* rhombohedral CaPdPt2 (R-3m): r²SCAN plasma frequency 3.66 eV, Fermi velocity v_F (rms) 4.07 ×10⁵ m/s, product of resistivity and mean free path 16.9 ×10⁻¹⁶ Ω m², minimum plasma energy ħω_p 1.90 eV, maximum plasma frequency 4.28 eV, figure of merit ρλ along the optimal transport axis 12.6 ×10⁻¹⁶ Ω m²
* rhombohedral Bi2Pb3Te6 (R-3m): r2SCAN+rVV10 V_zz at the Bi nucleus 0.165 ×10²¹ V/m², η_Q(Bi) 0.00, magnitude of e²qQ/h at the Bi site 1.69 MHz, max. NQR freq. (Bi) 0.281 MHz
* monoclinic CN2Y6 (C2/m): r2SCAN+rVV10 number of electrons per f.u. not assigned to any atom 0.13
* orthorhombic Eu3O7Sb (Cmcm): HSE computed smallest direct gap 2.83 eV
* tetragonal Ca2Ga4SiZn3 (P-4m2): r²SCAN L* value 81, CIELAB a* (+ red, − green) -2, CIELAB b* -2, C* (CIELAB color) 2
* orthorhombic zinc monoarsenide (ZnAs) (Imm2): r²SCAN mean Zn Bader volume 15.0 Å3, mean As Bader volume 25.7 Å3
* tetragonal Ir3ScTi2 (P4/mmm): r²SCAN 400–700 nm absorption cross section per volume of a sphere in water in the small-particle limit 8.9 μm²/μm³, 700–1350 nm absorption cross section per volume of a sphere in water in the small-particle limit 4.2 μm²/μm³
* Y4Ga12Sn (Im-3m): r²SCAN formation enthalpy -0.48 eV atom⁻¹